Calculated properties

[PBEsol] Mg3CuZn2CdSi2 (#38): formation energy = -0.06 eV atom⁻¹
[PBEsol] ordered Cd0.8Zn0.2S0.2Te0.8 (#8): formation energy = -0.42 eV atom⁻¹
[r2SCAN+D4] C14H4Se12 (#4) (remark: doubtful: it includes the strain energy of another functional's geometry): formation energy = 0.46 eV atom⁻¹
[PBEsol] Cs2UI6 (#225): formation energy = -1.35 eV atom⁻¹
[PBEsol] Ru2RhAl4 (#166): formation energy = -0.60 eV atom⁻¹
[LDA] CsRbCaFeH6 (#156) (remark: doubtful: it includes the strain energy of another functional's geometry): formation energy = -0.33 eV atom⁻¹
[SevenNet-l3i5 (machine-learned potential)] ordered CeCoSn0.5Ge0.5H (#99): formation energy = -0.53 eV atom⁻¹
[HSE06] La4In3 (#148): formation energy = -0.54 eV atom⁻¹